DFT results

1. bare Rh(111), ordered monolayer of the carboxylic acid C9H18O2 (R-COOH → RCOO* + ½ H2, R = octyl), 5.36 molecules per nm², 1 per cell: optB88-vdW on rev-vdW-DF2 geometries (remark: not checked against measurements) reaction energy per molecule relative to the uncoated surface and gas-phase molecules (negative = favorable) -1.79 eV